Compound & Case & Theory & Remark & Result \\
\hline
normal spinel magnesium aluminium oxide & interstitial Ar atom & G0W0 from r2SCAN + r2SCAN relaxation energies & not converged with the cell's size; a lower state may be missing; the carriers may be the host's own; the host's gap may be too narrow; the carriers probably lie mostly on the host's atoms; not checked against measurements & transition level above valence band (+1/0) 3.30 eV \\
near-interfacial V_O defect containing 2 added F atoms, m-HfO$_{2}$(001) on a-SiO$_{2}$ & 0.6 Å into the amorphous SiO2 from interface 1 & HISS & one site in one model; involves a charge at which the stack's own anions bond to each other; the same calculation in HSE06 missed its lab check & transition level above valence band of monoclinic HfO2 (+2/0) 1.51 eV \\
B-ditantalum pentoxide & Pt dopant on a Ta site & G0W0 from r2SCAN + r2SCAN relaxation energies & spin-orbit coupling matters here, and is left out; less sure for a partly filled d or f shell; an unsure finite-size correction; the host's gap is unsure; not converged with the cell's size; not checked against measurements & transition level above valence band (-3/-5) 4.51 eV \\
amorphous In-Zn oxide (In:Zn = 2:1) & O atom (bonded to 3 In and 1 Zn; 3.12 Å from the defect) at an O vacancy (charge 0; the missing O was bonded to 3 In; nearest metals In at 1.9 Å, In at 2.0 Å, In at 2.5 Å, Zn at 3.0 Å and Zn at 3.1 Å) & r2SCAN meta-GGA & such values missed their lab check; a learned potential made the glass & quadrupole coupling C_Q of ¹⁷O 4.87 MHz; field-gradient asymmetry η 0.24 \\